| Compound | Space group | Theory | Remark | Room-temperature resistivity [μΩ-cm] |
|---|---|---|---|---|
| Ba1 Rh2 Sn1 | No. 166 | DFT-PBEsol | - | 33.3 |
| CaPd2Zn2 | I4/mmm | DFT-r2SCAN | - | 10.6 |
| PdNi4Zn5 | P4/mmm | DFT-PBEsol | - | 4.4 |
| Ba2 O4 Sc1 | No. 139 | DFT-PBEsol | doubtful | 69.8 |